α-cristobalite SiO2(101) with 4.9 single silanols per nm², surface O atom (bonded to Si, and to Si of the adsorbate; 0.3 Å below the adsorbate-free surface's top heavy atom) beside the adsorbed product of the step O-Si(nPr)Cl2* + H → O-Si(nPr)Cl* + HCl (earlier: Si(nPr)Cl3 binds at O-H and loses Cl as HCl), coverage 0.61 per nm² by r2SCAN on r2SCAN+rVV10 geometries (remark: the product may have lower forms) -> ground-state Bader charge of O -1.63 e, net Bader charge of the core-ionized oxygen atom, core-hole charge included -0.94 e
amorphous HfO₂ with a surface OH density of 6.7 nm⁻², O atom (bonded to Mo, and to Hf of the surface) of intact adsorbed MoO2Cl2, coverage 0.84 per nm² by r2SCAN on r2SCAN+rVV10 geometries (remark: one small patch, and a learned potential made the glass) -> ground-state Bader charge of O -0.93 e, net Bader charge of the core-ionized oxygen atom, core-hole charge included -0.63 e, increase in the adsorbate's Bader electron population with the core hole (an overestimate of the charge transfer) 0.26
hydroxylated α-Al2O3(0001), with 15.3 bridging OH per nm², surface O atom (bonded to H and Al, and to Sn of the adsorbate; donating an H bond to O; 0.7 Å above the adsorbate-free surface's top heavy atom) beside intact adsorbed SnF4, coverage 0.73 per nm² by r2SCAN on r2SCAN+rVV10 geometries (remark: at best metastable, as a reacted form is lower; a bond of the surface opens) -> ground-state Bader charge of O -1.39 e, net Bader charge of the core-ionized oxygen atom, core-hole charge included -0.86 e